[r2SCAN+rVV10] wurtzite GaN alloyed with Lu at 16.7% of the cation sites, zero stress, one Ga40Lu8N48 special quasirandom structure (SQS) (remark: not checked against measurements): electromechanical coupling kt² = 4.9 %
[RPBE//r2SCAN+rVV10] S-covered Mo(110) at a coverage of 7.2 S atoms/nm², starting from the clean surface, 0.84 nm² slab cell (remark: r2SCAN+rVV10 missed its lab check on level shifts): work function = 4.93 eV, change in work function from the unmodified surface = 0.55 eV
[optB88-vdW//rev-vdW-DF2] CN overlayer on HfN(100) with both Hf and N exposed, slab cell with a surface area of 1.03 nm² (remark: not checked against measurements): mean formation energy per adsorbate (1.0 per nm², against CH4(g), NH3(g) and H2(g)) = 1.12 eV, mean formation energy per adsorbate (2.9 per nm², against CH4(g), NH3(g) and H2(g)) = 1.19 eV, mean formation energy per adsorbate (3.9 per nm², against CH4(g), NH3(g) and H2(g)) = 1.22 eV, mean formation energy per adsorbate (4.9 per nm², against CH4(g), NH3(g) and H2(g)) = 1.28 eV, mean formation energy per adsorbate (5.8 per nm², against CH4(g), NH3(g) and H2(g)) = 1.36 eV, mean formation energy per adsorbate (6.8 per nm², against CH4(g), NH3(g) and H2(g)) = 1.49 eV
[RPBE on rescaled rev-vdW-DF2 geometries] I in place of one Si atom in the top plane of the Si-terminated MnP-type RhSi(011) surface, indexed with b < a < c, I off-site after relaxation (remark: the same calculation in rev-vdW-DF2 missed its lab check on pure metals): substitution energy (I taken from gaseous HI minus ½ H2, Si returned to solid Si) = 0.22 eV
[HSE06 ΔSCF on r2SCAN+rVV10 geometries] a-Al2O3 with OH coverage of 7.2 nm⁻², C atom (in C3H9Si; bonded to 3 H and Si; one of 3 alike) of reacted SiMe3Cl (split into C3H9Si (on O) and Cl (with no bond to the surface)), adsorbed at an areal density of 0.90/nm² (remark: its lab check passed, but had no case like this; one small patch, and a learned potential made the glass; the surface is metastable, as it has a lower form; other products may be lower): core-level C 1s binding energy (from the vacuum level of the adsorbate-free surface, calibrated to one measured line) = 289.19 eV
[transition-state theory on RPBE//r2SCAN+rVV10] amorphous SiO2 with a surface OH concentration of 4.1 × 10¹⁴ cm⁻², etch step (*O)Si(OH)3 + H2O(g) + H2O(g) → *OH + H2O(g) + Si(OH)4(g) (H2O breaking the last Si-O back bond, with a second H2O as the proton's relay; once the site has reacted with 2 H2O), Si site, reactant r(Si-O) = 1.61, 1.61, 1.63, 1.65 Å, rupture of the 1.63 Å bond, A_cell = 1.45 nm² (remark: r2SCAN+rVV10 missed its lab check on barriers; a higher saddle may lie on the way; one patch of a glass that a learned potential made; one site of one small amorphous model; the products lie above the transition state; the surface is metastable, as it has a lower form): log10 of the rate constant of crossing the barrier in s⁻¹ (from the adsorbed state, 25 °C) = -21.2, log10 of the rate constant of crossing the barrier in s⁻¹ (from the adsorbed state, 250 °C) = -7.7
[r2SCAN on r2SCAN+rVV10 geometries] M-phase (P21/c) ZrO2 (111) film with 5 layers of metal ions and vacuum on both sides, 4 HF adsorbed on each surface per 49 Å² cell (remark: not checked against measurements; sensitive to the arrangement of H): magnitude of the difference between its faces' vacuum levels = 0.00 eV
[r2SCAN-D4//ωB97X-D3(BJ)] gas-phase reaction RuCp2 + SiF(OSiH3)3 → RuCpF + Si(OSiH3)3(cyclo[CHCHCHCHCH]), second reactant: a molecular model of a fluoride; surface modeled: silica (remark: not checked against measurements): transition-state enthalpy at 298 K (relative to the separated reactants, singlet path, step 2 of 2) = 213.3 kJ/mol
[r2SCAN+rVV10] polar orthorhombic (Pca21) Hf0.5Zr0.5O2 with Ge on 6.25% of the cation sites, (001) film at +2% biaxial strain, one quasi-random Hf15Zr15Ge2O64 cell, uniform polarization reversal with the polar and spacer layers swapping roles (remark: not checked against measurements; the path passes a structure below both polar states): switching barrier = 2.1 meV per formula unit
[PBEsol ΔSCF on HSE06 geometries] HfO2/SiO2 on strained Si0.75Ge0.25(001) lattice-matched in plane to Si, mean line of the regular O atoms inside the amorphous SiO2 on the channel's lower face in a stack (remark: one small model of the interface; the alloy is an ordered stand-in; includes this model's interface dipole): core-level O 1s binding energy (from the valence band maximum of Si0.75Ge0.25, calibrated to one measured line) = 532.70 eV
[optB88-vdW on rev-vdW-DF2 geometries] bare Co(0001), ordered monolayer of the phosphonic acid C8H19O3P (R-PO(OH)2 → RPO3H* + ½ H2, R = octyl), 4.76 molecules per nm², 1 per cell (remark: not checked against measurements; noisy by about 0.05 eV): work function of the uncoated surface = 5.24 eV
[DFT-r2SCAN] Pt8In2As in P4/mmm, r2SCAN structure: product ρλ of resistivity and mean free path (constant mean free path, along a) = 20.4 ×10⁻¹⁶ Ω m², product ρλ of resistivity and mean free path (constant mean free path, along c) = 23.5 ×10⁻¹⁶ Ω m², product ρλ of resistivity and mean free path (constant mean free path, from the conductivity's mean over directions) = 21.3 ×10⁻¹⁶ Ω m²
[ωB97M-V/SMD//B3LYP-D4 with no outer waters] the aqueous equilibrium [Au(H2O)4]³⁺ + C2H8N2 ⇌ [Au(C2H8N2)(H2O)2]³⁺ + 2 H2O, ligand, in any protonation state: ethylenediamine (remark: this method missed its lab check; the method's mean absolute error on like measurements is 8.1 log units): log10 of the binding constant at 25 °C = 47.8, standard Gibbs energy of reaction at 25 °C = -272.8 kJ/mol
[PBE0-D3(BJ)/SMD//B3LYP-D4] Si–N bond cleavage in SiF3-NH2 (silicon nitride cluster model) via acid hydrolysis with aqueous H3O⁺, extra explicit waters: 3, etchant: 1 M, mechanism: associative (remark: this method missed its lab check; probably too high, as the hydronium must stay beside the bond; ωB97M-V's Si-N barriers are far below those from measured etch rates): Gibbs energy barrier at 25 °C (largest rise from the reactants or any minimum reached first, even off the path) = 55.8 kJ/mol, log10 of the Eyring rate per bond in s⁻¹ (25 °C, 1 mol/L of etchant) = 3.0
[DFT-r2SCAN] tantalum trialuminide in No. 139, complex of one Al atom on an Ta site and one Ta vacancy, Strukturbericht D0_22 (remark: this method missed its lab check on diffusion in compounds): effective formation energy (stoichiometric crystal at 300 °C) = 3.76 eV
[rev-vdW-DF2] one Ta atom on a free-standing trigonal-prismatic (1H) TaS2 monolayer missing one S atom from its upper face, transition state for permeation through the layer: deformation energy of the sheet = 4.81 eV
[r2SCAN+rVV10] (2×1)-reconstructed Si(100) surface with each dimer atom capped by a single H, band of the rock of CH3 bonded to C (mixed with the C-C stretch of CH3 bonded to C; rock of CH3 bonded to N; the 4th highest in wavenumber of 4 such; 2 modes per cell) at the reacting site after the step Si-H* + Hf(NEtMe)4 → Si-Hf(NEtMe)3* + HNEtMe, 1.2 nm² per periodic cell (remark: the product may have lower forms): harmonic wavenumber (intensity-weighted mean) = 900 cm-1, harmonic wavenumber with D in place of H = 742 cm-1
[r2SCAN with HSE06 band edges] ferroelectric LiTaO3 in R3c, Mo on Li's site, in the growth that favours it most, with chemical potentials relative to the elements of 0 eV for Mo and -2.26 eV for Li (remark: an unsure finite-size correction; not checked against measurements): formation energy with Fermi level at valence band top (charge +5) = -14.83 eV, formation energy with Fermi level at valence band top (charge +4) = -12.30 eV, formation energy with Fermi level in mid gap = -1.42 eV
[rev-vdW-DF2//r2SCAN+rVV10] clean Al0.5Ga0.5As(110) surface, reaction PH3(g) → PH2* + H* (dissociative adsorption; PH2 goes to the Ga atom and H to the As atom) at two bonded surface atoms (bare Ga and bare As), in-plane supercell area 1.36 nm² (remark: not checked against measurements; one random arrangement of the alloy): adsorption energy before reaction (negative if bound) = -0.68 eV, reaction energy (from the separated reactants to the product) = -0.39 eV
[r2SCAN+rVV10] β-Si3N4(0001) with 6.0 OH and 6.0 NH per nm², etch step (*N)2(*NH)SiF + H2O(g) → (*N)(*NH)SiF(OH) + *NH (H2O breaking the Si-N back bond (to *N)), 1.50 nm² cell (remark: the surface is metastable, as it has a lower form): change in the cell's outward dipole (with the products adsorbed, from the surface before the step) = 0.08 e Å
[ωB97M-V without VV10//ωB97X-D3(BJ)] gaseous GeHBr3, name: tribromogermane (remark: not checked against measurements): mean static electronic polarizability = 14.2 Å³
[harmonic transition-state theory on rev-vdW-DF2] splitting of CH2NH2* into CH2* + NH2* on the mixed aluminum/rhodium-terminated RhAl(110) surface (remark: this method missed its lab check on barriers): log10 of the forward rate constant in s⁻¹ (200 °C) = 1.8, log10 of the forward rate constant in s⁻¹ (300 °C) = 3.8, log10 of the forward rate constant in s⁻¹ (400 °C) = 5.3, log10 of the backward rate constant in s⁻¹ (300 °C, per site at unit coverages) = 4.2
[DFT-r2SCAN] 2H-tungsten diselenide, Ti-on-W substitution (Ti_W), 2H structure, lattice parameters fixed at measured values, net charge 0 (remark: the ground state's spin is unsure): Bader charge of Se (mean over 6 atoms 2.5 Å from the defect's centre) = -0.64 e, Bader charge of W (mean over 6 atoms 3.3 Å from the defect's centre) = 1.09 e, Bader charge of Se (mean over 3 atoms 4.1 Å from the defect's centre) = -0.55 e
[rev-vdW-DF2//r2SCAN+rVV10] clean Ge(111)-2x2, adatom model, reaction Ge2H6(g) → GeH3* + GeH3* (dissociative adsorption; GeH3 goes to the Ge adatom and GeH3 to the Ge rest atom) at an adatom and the nearest rest atom (bare Ge and bare Ge), in-plane supercell area 1.66 nm² (remark: not checked against measurements): adsorption energy before reaction (negative if bound) = -0.37 eV, reaction energy (from the separated reactants to the product) = -1.02 eV